Calculated properties

We ran HSE06 on r2SCAN geometries on an O atom (bonded to 1 In, 1 Ga and 1 Zn; 3.29 Å from the defect) at interstitial H (charge +1; as a hydroxyl; nearest metals Ga at 2.5 Å, Ga at 2.6 Å, Ga at 2.7 Å, In at 2.8 Å and Zn at 2.8 Å) in amorphous InGaZnO4 (cooled at 270 K/ps) (remark: such values missed their lab check; a learned potential made the glass) and found that its C_Q (e²qQ/h) of ¹⁷O is 4.28 MHz. We ran r2SCAN+rVV10 on the band of the Si-Si stretch of Si bonded to two Cl and two Si (mixed with the motion of the slab's own bonds; the lower in wavenumber of 2 such; one mode per cell) at the reacting site after the step SiCl2(g) → SiCl2* (at the two atoms of one dimer (bare Si and bare Si)) on clean, 2×1-reconstructed (001) face of silicon (cell area 2.4 nm²) (remark: the product may have lower forms; less sure, as it couples to atoms that were held) and found that its contrib. of named motion to band is 65 %. We ran transition-state theory on HSE06-D3(BJ)//r2SCAN+rVV10 on the reaction [C2F3O2]* + Hf(NMe2)4 → NMe2* + [C2F3O2]Hf(NMe2)3 (Hf(NMe2)4 = tetrakis(dimethylamido)hafnium) at a full inhibitor layer of CF3COOH (bound by CF3COOH + OH* → C2O2F3* + H2O; 3.4 per nm²), less one molecule per cell, on amorphous SiO2 with 4.1 OH per nm² (1.45 nm² cell, gas at 10 Pa) (remark: not checked against measurements; a higher saddle may lie on the way; an unconfirmed saddle; one patch of a glass that a learned potential made; the separated products may be too high; the slab has a lower form; with estimated vibrations) and found that its log10 of the site-normalized net reaction rate in s⁻¹ at 150 °C, with competing channels neglected is -3.4, its log10 of the site-normalized net reaction rate in s⁻¹ at 250 °C, with competing channels neglected is -3.8 and its log10 of the site-normalized net reaction rate in s⁻¹ at 350 °C, with competing channels neglected is -4.0. When self-trapped holes (a peroxide at charge +2) in amorphous In-Ga-Zn oxide (In:Ga:Zn = 3:1:1) (on atoms within a few Å of an O site at the top of the valence band, originally bonded to Zn at 1.98 Å, Ga at 2.01 Å, In at 2.14 Å, In at 2.27 Å, Fermi level at the conduction band minimum, against the perfect film) is calculated with HSE06 (relaxed in HSE06) (remark: a learned potential made the glass; not checked against measurements, and a related check on crystals missed; one site in one model), the E_form, charge state +2 is 2.52 eV and the E_form, charge state +1 is 1.62 eV. We ran a mean-field microkinetic model on optB88-vdW//rev-vdW-DF2 (worse than guessing on published processes) on thermal ALD of Ru on Ru(0001) from RuCl4, then B2H6 (doses: 10 Pa for 2 s then 100 Pa for 10 s, with 5 s purges) (remark: this model missed its lab check; self-limited growth, with solid RuB favoured) and found that its net growth per cycle of ruthenium at a deposition temperature of 100 °C is 3.7 atoms/nm². We ran optB88-vdW on rev-vdW-DF2 geometries on an ordered monolayer of the sulfonic acid C10H5F17O3S (R-SO3H → RSO3* + ½ H2, R = 1H,1H,2H,2H-perfluorodecyl) on bare W(110) (remark: this kind of calculation missed its lab check) and found that its packing density with the lowest energy per molecule among 2.36, 2.83 and 3.54 is 3.54 molecules/nm². When the gas-phase ion-pair formation e⁻ + Mo(acac)2 → Mo(acac)⁺ + acac⁻ + e⁻ (acac: acetylacetonato) is calculated with PBE0-D3(BJ)//ωB97X-D3(BJ) (remark: not checked against measurements), the 0 K thermochemical threshold energy is 8.08 eV. When Al2NiSc [Cmcm] is calculated with r2SCAN + Boltzmann transport (remark: this method missed its lab check), the electron mean free path λ along a at 295 K, from the ρλ product and the phonon-limited resistivity is 10.3 nm, the b-axis electron mean free path at 295 K, ρλ/ρph is 7.70 nm, the electron mean free path in the c direction at 295 K, as the ρλ product over the electron-phonon resistivity is 9.99 nm, the electron mean free path along [100], weighted by contribution to the current, at 295 K is 11.4 nm, the current-weighted electron mean free path along the b axis at 295 K is 8.62 nm and the c-axis electron mean free path at 295 K (current-weighted average) is 10.6 nm.